Calculated properties

crystal; functional; remark; compensating charge density (log10 of the value in cm⁻³)
Cu2O with 10^15.2 lithium dopant atoms per cubic centimetre, synthesized at 450 °C with the anion share set to 1; VASP (PBEsol); -; 12.69
ZnTe, doped with 10^18.2 cm⁻³ P, grown at 250 °C with anion share 0.23 and 10^−1 bar of hydrogen, annealed at 250 °C; our DFT code (r2SCAN); an upper limit; 12
MoS2 with 10^20.5 niobium dopant atoms per cubic centimetre, synthesized at 1100 °C with the anion share set to 0.8; VASP (PBEsol); an upper limit; 12
GaAs with a GaSb content of 20% and beryllium doping of 10^18.16 cm⁻³, for a growth temperature of 400 °C and an anion share of 0.55; our DFT code (r2SCAN); an upper limit; 12
WSe2 with 10^19.3 niobium dopant atoms per cubic centimetre, synthesized at 1100 °C with the anion share set to 0.75; our DFT code (r2SCAN); an upper limit; 12
CuGaO2 grown in a hydrogen ambient (10^−2 bar, 1100 °C, anion share 0.53, Cu share 1) with Mg at a doping level of 10^20.63 cm⁻³ and given a post-growth anneal at 775 °C; our DFT code (r2SCAN); hydrogen from H2 or its compound with the anion, whichever gives it the lower chemical potential; 15.54
Al-doped 4H-SiC (10^17.9 cm⁻³) grown at 1750 °C with an anion share of 0.8; our DFT code (r2SCAN); an upper limit; 12
MoTe2, doped with 10^20.52 cm⁻³ Nb, grown at 800 °C with anion share 0.3; our DFT code (r2SCAN); an upper limit; 12
crystal of GaAs with magnesium doping of 10^16.4 per cm³, thermally annealed at 400 °C following 500 °C growth at anion share 0.2 under hydrogen at 10^−1 bar; our DFT code (r2SCAN); an upper limit; 12
WSe2 with a WS2 content of 30% and niobium doping of 10^20.62 cm⁻³, for a growth temperature of 950 °C and an anion share of 0.7; our DFT code (r2SCAN); an upper limit; 12
WS2 with 10^20.68 niobium dopant atoms per cubic centimetre, synthesized at 950 °C with the anion share set to 0.7; VASP (PBEsol with hybrid band edges); an upper limit; 12
as-grown Ge:Ga (Ga concentration 10^17.9 cm⁻³, growth at 750 °C); our DFT code (r2SCAN); an upper limit; 12
as-grown Si:B (B concentration 10^18.6 cm⁻³, growth at 1150 °C); our DFT code (r2SCAN); an upper limit; 12
SnS with 10% SnSe, doped with 10^18.55 cm⁻³ Li, grown at 400 °C with anion share 0.85; our DFT code (r2SCAN); an upper limit; 12
GaAs with 10^16.95 beryllium dopant atoms per cubic centimetre, synthesized at 750 °C with the anion share set to 0.6; HSE (33% exact exchange) defect energies in mass action; an upper limit; 12
SnS with 10^18.82 lithium dopant atoms per cubic centimetre, synthesized at 350 °C with the anion share set to 1; our DFT code (r2SCAN); an upper limit; 12
CuI, doped with 10^16.5 cm⁻³ Li, grown at 200 °C with anion share 0.7; HSE (33% exact exchange) defect energies in mass action; an upper limit; 12
Ge, doped with 10^19.5 cm⁻³ Ga and 10^20 cm⁻³ Sn, grown at 900 °C; our DFT code (r2SCAN); an upper limit; 12
annealed Ga-doped Si (Ga content 10^18 cm⁻³, growth temperature 700 °C, hydrogen pressure during growth 10^−2.5 bar, annealing temperature 400 °C); VASP (PBEsol with hybrid band edges); an upper limit; 12
GaAs with 10^18.1 zinc dopant atoms per cubic centimetre, synthesized at 600 °C with the anion share set to 0.5; our DFT code (r2SCAN); an upper limit; 12
MoSe2 with 10^20.7 niobium dopant atoms per cubic centimetre, synthesized at 900 °C with the anion share set to 0.65; VASP (PBEsol with hybrid band edges); an upper limit; 12
ZnTe with 3% MgTe, doped with 10^18 cm⁻³ P, grown at 500 °C with anion share 0.25 and 10^−1 bar of hydrogen, annealed at 450 °C; VASP (PBEsol); an upper limit; 12
SnSe with 10^17 sodium dopant atoms per cubic centimetre, synthesized at 295 °C with the anion share set to 1; VASP (PBEsol); an upper limit; 12
CuBr with a CuI content of 10% and lithium doping of 10^16.5 cm⁻³, for a growth temperature of 190 °C and an anion share of 1; HSE (33% exact exchange) defect energies in mass action; an upper limit; 12